Q: What does r2SCAN+rVV10 give for an S atom (bonded to 2 H, and to In of the surface) of intact adsorbed H2S on bare InP(110) (coverage 0.68 per nm²)?
A: The bond distance R(S–H) is 1.37 Å, the adsorbate–surface S–In bond length is 2.74 Å and the height relative to the topmost heavy atom of the surface before adsorption is 1.6 Å.

Task: estimate the r2SCAN+rVV10 result for an S atom (bonded to H and C, and to Hf of the surface) of intact adsorbed BuSH on HfO2(-111) (monoclinic, fluorinated, F coverage 18.3 nm⁻²) (adsorbed at an areal density of 0.76/nm²) (remark: the surface is metastable, as it has a lower form; a bond of the surface opens).
Answer: bond distance R(S–H) 1.34 Å, bond distance R(S–C) 1.83 Å, adsorbate–surface S–Hf bond length 2.90 Å and height relative to the topmost heavy atom of the surface before adsorption 0.7 Å